PBEsol on r2SCAN+rVV10 geometries run on F-for-O substitution at the (010)-plane 180° ferroelectric domain wall in o-phase (Pca2_1) HfO2, tetragonal order retained and polar layers in registry across the DW, defect charge +1, site (0.25, 0.25, 0.25) of the nonpolar reference cell, O site coordination 4, 1 defect/53 Å² of DW, DW propagation by intra-tetrahedral O displacement (remark: not checked against measurements; uncorrected for its images' field, which can attract the wall) finished: barrier for the wall to step through the defect (easier direction) = 0.016 eV, barrier for the wall to step through the defect (harder direction) = 0.421 eV, highest overall climb for the wall to pass the defect (easier direction) = 0.738 eV, highest overall climb for the wall to pass the defect (harder direction) = 0.739 eV